First-principles data

Q: What does hybrid DFT (HSE06) give for the (101) tetragonal Ba4In2S5Te2 surface (space group P4/mbm, no. 127) (Ba-terminated, with Te beneath, from the bulk band edges)?
A: The E_vac − E_CBM is 1.62 eV.

Q: What does hybrid DFT (HSE06) give for the (111) surface of Sr5CaO6 (space group C2/m) (ending in Sr2O2 over SrCaO2, from the bulk band edges)?
A: The E_vac − E_CBM is -0.25 eV.

Q: What does DFT (r2SCAN) give for the (112) tetragonal ordered Ga0.5Al0.5P surface (space group P-4m2, no. 115) (GaAlP2-terminated, with GaAlP2 beneath, from the bulk band edges)?
A: The E_vac − E_CBM is 3.86 eV.

Task: estimate the r2SCAN+rVV10 result for the (010) surface of Ge5Te4S (space group Imm2) (ending in Ge over Te, from the bulk band edges).
Answer: E_vac − E_CBM 4.03 eV

Q: What does DFT (r2SCAN) give for the (10-10) hexagonal CuS7SnY3 surface (space group P63, no. 173) (S-terminated, with S and Y beneath, from the bulk band edges)?
A: The E_vac − E_CBM is 3.89 eV.

Q: What does r2SCAN+U give for the (01-1) triclinic BaF6Mo surface (space group P-1, no. 2) (F-terminated, with F, F and BaMo beneath, from the bulk band edges)?
A: The E_vac − E_CBM is 4.92 eV.

Task: estimate the DFT (r2SCAN) result for the (021) orthorhombic Ba5N6Si2 surface (space group P212121, no. 19) (terminated by 2 Ba, with Ba, N, N and 2 Ba beneath, from the bulk band edges).
Answer: E_vac − E_CBM 0.27 eV

Q: What does hybrid DFT (HSE06) give for the (11-20) surface of CsMnI3 (space group P63/mmc) (ending in half a plane of I over CsMnI, from the bulk band edges)?
A: The E_vac − E_CBM is 2.49 eV.